MoO2Br2 adsorbed on a full inhibitor layer of aniline (bound by aniline + OH* → C6H6N* + H2O; 4.5 per nm²) on amorphous Al2O3 with 7.2 OH per nm² (1.11 nm² cell, gas at 10 Pa) was studied in transition-state theory on rev-vdW-DF2//r²SCAN+rVV10 (remark: not checked against measurements; one patch of a glass that a learned potential made; the slab has a lower form; with estimated vibrations), where its base-10 logarithm of the equilibrium fractional coverage of the intact adsorbate at 400 °C, without reactions equals -12.0. MoCl5 adsorbed on a full inhibitor layer of 1,3-diisopropylimidazol-2-ylidene (bound by IiPr + H* → C9H17N2*; 0.7 per nm²) on amorphous SiO2 with 4.1 OH per nm² (1.45 nm² cell, gas at 10 Pa) was studied in transition-state theory on r²SCAN+rVV10 (remark: not checked against measurements; one patch of a glass that a learned potential made; the slab has a lower form; with estimated vibrations), where its base-10 logarithm of the equilibrium fractional coverage of the intact adsorbate at 400 °C, without reactions equals 0.0.